Simulation summary

Q: What does r2SCAN+rVV10 give for SbSeBr [Pnma, orthorhombic]?
A: The ΔEf is -0.49 eV per atom.

Task: estimate the G0W0 from r2SCAN result for Rb2GeBr6 [Fm-3m, cubic] (start: r²SCAN).
Answer: minimum direct G0W0 band gap (r2SCAN starting point) 2.76 eV and offset of the smallest direct gap above the band gap in G0W0 starting from r2SCAN 0.00 eV

Q: What does r²SCAN give for AlB2AsO6 [C2]?
A: The ΔEf is -2.38 eV per atom.

Task: estimate the r²SCAN result for PuB2C2 [P4/mbm, tetragonal].
Answer: ΔEf -0.44 eV per atom

Q: What does r2SCAN+rVV10 give for LuSeCl [Pmmn, orthorhombic]?
A: The cell volume per atom is 27.0 Å³ per atom.

Q: What does r2SCANh give for MgBe3Se4 [I-42m, tetragonal]?
A: The cell volume per atom is 19.3 Å³ per atom.

Task: estimate the r2SCAN+U result for Mn2FeNbO6 [R3] (element: Li).
Answer: theoretical Eg (Li-filled) 2.29 eV

Task: estimate the GGA-PBE result for CsTl4Br5 [C2/m].
Answer: cell volume per atom 41.0 Å³ per atom

Q: What does r²SCAN give for Lu2Cu(SO4)2(TeO3)2 [P-1, triclinic]?
A: The ρ is 5.38 g/cm3, the decomposition energy (negative if stable) is -7 meV atom⁻¹ and the cohesive energy (E_coh) is 4.95 eV per atom.

Task: estimate the r2SCAN+U result for KTiO2 [R-3m, rhombohedral].
Answer: magnetization M 0.00 μ_B/atom

Q: What does HSE give for CdZrO3 [Pnma, orthorhombic]?
A: The theoretical energy band gap is 4.15 eV.

Task: estimate the vdW-DF3-opt2 result for HoPd4Au2Pb [I4/mmm, tetragonal].
Answer: ΔEf -0.51 eV per atom